With r2SCAN meta-GGA, we obtain for F in dilute solid solution in Ti2NbC2 in C2/c, monoclinic an enthalpy of solution of F substituting for C of -3.23 eV, an enthalpy of solution of F substituting for C at the solubility limit of 1.59 eV and a relaxation volume of F on the C site of 0.2 Å^3.